Within PBEsol, RbScTe2 (space group R-3m) (ε_[1-100] = +1%, uniaxial) is found to have a strain energy per atom of 0.446 meV per atom and a uniaxial stress (+ tensile, − compressive) of 0.437 GPa.
Within PBEsol, Ta2O5 (space group Cmmm) (applied [001]–[100] shear of +4.5%) is found to have a strain energy per atom of 5.475 meV per atom and a shear stress of 2.814 GPa.
ordered Sn0.5Ge0.5 (space group P-3m1) ((0001) biaxial strain, ε∥ = +1.6%, ε⊥ = 0) was studied in GFN1-xTB (tight binding), where its strain energy per atom equals 4.866 meV per atom and its avg. in-plane stress (+ = tension) equals 1.663 GPa.
Within EAM (force field), Pt3Au2Cu (space group P-3m1) (ε_[1-100] = -0.5%, uniaxial) is found to have a strain energy per atom of 0.160 meV per atom and a uniaxial stress (+ tensile, − compressive) of -0.684 GPa.
In7P6Sb (space group R3m) (+1.5% shear strain between [1-100] and [11-20]) was studied in PET-OMAD-S (machine-learned potential), where its strain energy per atom equals 0.509 meV per atom and its shear stress equals 0.415 GPa.
K2LiScI2Br4 (space group I4/m) ((110) biaxial strain, ε = -0.75%) was studied in PBEsol, where its strain energy per atom equals 0.401 meV per atom and its avg. in-plane stress (+ = tension) equals -0.282 GPa.
AlBNP (space group P3m1) ((0001) biaxial strain, ε = -1.5%) was studied in PBEsol, where its strain energy per atom equals 7.310 meV per atom and its avg. in-plane stress (+ = tension) equals -6.940 GPa.
Cu3VS3Se (space group R3m) (ε_[11-20] = +1.5%, uniaxial) was studied in r2SCAN+SOC, where its strain energy per atom equals 0.834 meV per atom and its uniaxial stress (+ tensile, − compressive) equals 0.894 GPa.
Within r2SCAN, ScTaO4 (space group C2/c) ((001) biaxial strain, ε = -2.4%) is found to have a strain energy per atom of 11.08 meV per atom and an avg. in-plane stress (+ = tension) of -7.012 GPa.
GaAlS3 (space group Cc) (+0.5% uniaxial strain along [001]) was studied in r2SCAN, where its strain energy per atom equals 0.141 meV per atom and its uniaxial stress (+ tensile, − compressive) equals 0.423 GPa.
Within r2SCAN, KLiCu2Br4 (space group I222) (ε_[010] = -0.5%, uniaxial) is found to have a strain energy per atom of 0.032 meV per atom and a uniaxial stress (+ tensile, − compressive) of -0.072 GPa.
palmierite-type Sr3V2O8 ((10-10) biaxial strain, ε = -3%) was studied in PET-MAD-S 1.6 (machine-learned potential), where its strain energy per atom equals 15.97 meV per atom and its avg. in-plane stress (+ = tension) equals -6.222 GPa.
Within Stillinger-Weber (force field), zinc-blende CdTe (space group F-43m) (+1.5% shear strain between [001] and [110]) is found to have a strain energy per atom of 0.429 meV per atom and a shear stress of 0.266 GPa.
Within r2SCAN, SrNiTeO6 (space group P312) ((0001) biaxial strain, ε∥ = +3.6%, ε⊥ = 0) is found to have a strain energy per atom of 33.56 meV per atom and an avg. in-plane stress (+ = tension) of 10.50 GPa.
wurtzite CdSe (ε_[1-100] = +1%, uniaxial) was studied in bond-order (force field), where its strain energy per atom equals 0.433 meV per atom and its uniaxial stress (+ tensile, − compressive) equals 0.529 GPa.
Within PBEsol, Rb4HClBr2 (space group P2/m) (-1% uniaxial strain along [001]) is found to have a strain energy per atom of 0.172 meV per atom and a uniaxial stress (+ tensile, − compressive) of -0.153 GPa.
A15 V3Sn (ε_[110] = -1.5%, uniaxial) was studied in PET-MAD-S 1.6 (machine-learned potential), where its strain energy per atom equals 1.403 meV per atom and its uniaxial stress (+ tensile, − compressive) equals -1.856 GPa.
Within r2SCAN, Cu4Ni2Sn3Sb3 (space group R32) (+2% biaxial strain in the (11-20) plane) (remark: doubtful) is found to have a strain energy per atom of 6.547 meV per atom.
Within PBEsol, wurtzite GaP ((10-10) biaxial strain, ε = +2.4%) is found to have a strain energy per atom of 12.12 meV per atom and an avg. in-plane stress (+ = tension) of 4.136 GPa.
Within r2SCAN, n = 3 Ruddlesden–Popper Sr4Ti3O10 ((110) biaxial strain, ε = +0.8%) is found to have a strain energy per atom of 1.662 meV per atom and an avg. in-plane stress (+ = tension) of 2.595 GPa.
Within GFN1-xTB (tight binding), InGa3P3As (space group Amm2) (+0.5% uniaxial strain along [001]) is found to have a strain energy per atom of 0.111 meV per atom and a uniaxial stress (+ tensile, − compressive) of 0.314 GPa.
Within r2SCAN, Cs2LiAlCl6 (space group Fm-3m) ((111) biaxial strain, ε∥ = +2.25%, ε⊥ = 0) is found to have a strain energy per atom of 4.706 meV per atom and an avg. in-plane stress (+ = tension) of 1.220 GPa.
CoNi5 (space group P4/mmm) (ε_[110] = +0.8%, uniaxial) was studied in MACE-MPA-0 (machine-learned potential), where its strain energy per atom equals 0.362 meV per atom and its uniaxial stress (+ tensile, − compressive) equals 1.334 GPa.
Within vdW-DF2, MgCdZn2O4 (space group Cmmm) (applied [010]–[001] shear of +1.5%) is found to have a strain energy per atom of -0.217 meV per atom and a shear stress of -0.060 GPa.
MnFe2Co3 (space group P4/mmm) ((110) biaxial strain, ε = +2.4%) was studied in MACE-MPA-0 (machine-learned potential), where its strain energy per atom equals 15.72 meV per atom and its avg. in-plane stress (+ = tension) equals 8.471 GPa.
HfFeIrIn (space group F-43m) ((110) biaxial strain, ε = -1.2%) was studied in PET-MAD-S 1.6 (machine-learned potential), where its strain energy per atom equals 5.601 meV per atom and its avg. in-plane stress (+ = tension) equals -4.800 GPa.
Within SevenNet-0+D3(BJ) (machine-learned potential), Si2CN4 (space group Aea2) ((001) biaxial strain, ε∥ = +1%, ε⊥ = 0) is found to have a strain energy per atom of 3.248 meV per atom and an avg. in-plane stress (+ = tension) of 3.947 GPa.
Sc2SSe2 (space group Immm) ((001) biaxial strain, ε = -1.5%) was studied in PBEsol, where its strain energy per atom equals 5.492 meV per atom and its avg. in-plane stress (+ = tension) equals -2.579 GPa.
Within PET-OMAD-S (machine-learned potential), zinc-blende MgTe (ε_[110] = +1%, uniaxial) is found to have a strain energy per atom of 0.276 meV per atom and a uniaxial stress (+ tensile, − compressive) of 0.270 GPa.
Within AM05, CsRbLiRhBr6 (space group P3m1) ((11-20) biaxial strain, ε = -1.5%) is found to have a strain energy per atom of 1.058 meV per atom and an avg. in-plane stress (+ = tension) of -0.375 GPa.
Within r2SCAN, MgLiCuSnS4 (space group I-4) ((001) biaxial strain, ε = +3%) is found to have a strain energy per atom of 7.096 meV per atom and an avg. in-plane stress (+ = tension) of 1.733 GPa.
wurtzite-derived Zn3MoN4 ((001) biaxial strain, ε = -1%) was studied in vdW-DF-cx, where its strain energy per atom equals 2.046 meV per atom and its avg. in-plane stress (+ = tension) equals -2.882 GPa.